First-principles data

Compound & Case & Functional & Result \\
\hline
second transition state in the aqueous cleavage of the Ti-O bond of Ti(OH)3-OTi(OH)3 (a cluster model of TiO2) by two HF & 3 further explicit waters, etchant at 1 mol/L, its parts already together, a path on which the metal first binds the new group; at this point: Ti-F forms & B3LYP-D4/C-PCM & Ti-O bond distance (bond to the leaving group) 1.888 Å; imaginary frequency magnitude 99 1/cm; incipient Ti–F bond length 2.779 Å; bond angle between the attacking and departing groups 77 deg \\
gas-phase Ti(CH$_{3}$CH(CH$_{3}$)O)4/Si$_{2}$H$_{6}$ silylation transition state leading to Ti(CH$_{3}$CH(CH$_{3}$)O)3(SiH$_{3}$) + SiH$_{3}$OCH(CH$_{3}$)$_{2}$ & S = 0 pathway & ωB97X-D3(BJ) & interatomic distance R(Ti-O) of the cleaving bond 2.07 Å; breaking-bond Ti-O MBO 0.37; Si–Si distance of the bond being broken 2.49 Å; Mayer bond-order index for the dissociating Si-Si bond 0.69; d(Ti–Si) of the forming bond 2.81 Å; BO_Mayer(Ti–Si) of the forming bond 0.36 \\